compound & symmetry & theory & orientationally averaged effective hole mass (harmonic average) [m0] \\
\hline
InSbSSe2 & P3m1 & r²SCAN & 0.530 \\